Calculated properties

According to PBEsol, Li$_{2}$TeF$_{6}$ in P$\bar{3}$1c, No. 163 has an energy relative to the P-31m order with 67% unlike pairs of 49.57 meV/atom.
According to HSE06, Pd2AuTe6 in P-31c (remark: doubtful: it includes the strain energy of another functional's geometry) has an energy relative to the P-31m order with 67% unlike pairs of 4.028 meV/atom.
According to PBEsol+U, the titanium tin oxide TiSn$_{2}$O$_{6}$ in P$\bar{3}$1m, No. 162 (P$\bar{3}$1m ordering, 33% unlike pairs) (remark: doubtful: it includes the strain energy of another functional's geometry) has an energy relative to the P-31m order with 67% unlike pairs of -40.70 meV/atom.
According to r2SCAN, the lithium tungsten fluoride Li$_{2}$WF$_{6}$ in P$\bar{3}$1m, No. 162 (P$\bar{3}$1m ordering, 33% unlike pairs) has an energy relative to the P-31m order with 67% unlike pairs of 505.2 meV/atom.
According to r2SCAN0, HfZr2Se6 in P-31c (remark: doubtful: it includes the strain energy of another functional's geometry) has an energy relative to the P-31m order with 67% unlike pairs of -0.027 meV/atom.
At the r2SCAN-L level, the niobium molybdenum oxide Nb$_{2}$MoO$_{6}$ in P$\bar{3}$1m, No. 162 (P$\bar{3}$1m ordering, 33% unlike pairs) (remark: doubtful: it includes the strain energy of another functional's geometry) shows an energy relative to the P-31m order with 67% unlike pairs of -100.6 meV/atom.